DFT results

gas-phase dissociation InF3(NHMe2)⁻ → InF2(NHMe2)⁻ + F
functional: ωB97M-V//ωB97X-D3(BJ)
remark: not checked against measurements
energy of dissociation at 0 K: 3.64 eV

3C-SiC, native carbon interstitial (C_i), in its lowest form at each charge
functional: DD-r²SCAN
remark: not checked against measurements
V_rel (q = +1, E_F = VBM): 11.8 Å3
relaxation volume ΔV_rel of the +1 charge state, Fermi energy at the conduction band edge: 11.5 Å3
lower bound over defect orientations of the formation energy change per unit tensile biaxial strain in the (001) plane, charge +1, Fermi level at VBM: -377 meV/%
biaxial strain coefficient of the defect formation energy ((001) plane, tensile positive), highest value over all orientations, charge state +1, Fermi energy at the valence-band edge: -112 meV/%
strain derivative of the defect formation energy for uniaxial stress along [110] (tensile strain positive), charge state +1, E_F at the VBM, minimum over defect orientations: -200 meV/%
max ∂E_form/∂ε for [110] uniaxial stress, tension positive, maximum taken over orientations, charge state q = +1, ε_F = VBM: -59 meV/%